DFT results

N₄Sc₃Ta (#13), (121) face by r²SCAN → work function 2.1 eV
C₄OZr₅ (#166), (0001) face by r²SCAN → work function 4.0 eV
BaCdRh (#62), (210) face by r²SCAN → work function 2.9 eV
Y3Ni6Zn5 (Immm), (011) surface, no spin by r²SCAN → work function 3.9 eV
Au₄Ba₃La (#123), (111) face by r²SCAN → work function 2.4 eV
B₆CrTa₂ (#191), (0001) face by r²SCAN → work function 4.0 eV
Er3Co2Ge4 (C2/m), (20-1) surface by r²SCAN → work function 3.4 eV
SrCoGa4 (Pmma), (012) surface, no spin by PBEsol → work function 3.8 eV
hafnium digermanide (HfGe₂) (#180), (0001) face by r²SCAN → work function 3.9 eV
CsCl-type BiTh, (211) face by r²SCAN → work function 3.6 eV
ordered Cu₂Te₂.₅S₀.₅ (#59), (021) face by r²SCAN → work function 4.9 eV
C₃OZr₄ (#65), (201) face by r²SCAN → work function 2.9 eV
HfN₄Sc₄ (#166), (101̄7) face by r²SCAN → work function 2.6 eV
Zr5Sb3O (P63/mcm), (11-22) surface by r²SCAN → work function 3.7 eV
Ta2Fe3Ge (R-3m), (01-15) surface by r²SCAN → work function 4.2 eV
CaRhSi2 (Cmcm), (131) surface by r²SCAN → work function 4.0 eV
tantalum hemicarbide (Ta₂C) (#162), (101̄1) face by r²SCAN → work function 3.2 eV
Ag₆MgSn (#123), (101) face by r²SCAN → work function 4.1 eV
HfTi4N4 (C2/m), (201) surface by r²SCAN → work function 3.0 eV
Ca2PbGe2 (P4/mbm), (211) surface by r²SCAN → work function 3.7 eV
La₃OZn (#63), (150) face by r²SCAN → work function 2.7 eV
FeZn₇ (#225), (211) face by r²SCAN → work function 4.3 eV
CaAg10Al2 (Fmmm), (012) surface by r²SCAN → work function 4.0 eV
HfMoSi (Pnma), (101) surface by r2SCAN+rVV10 → work function 3.9 eV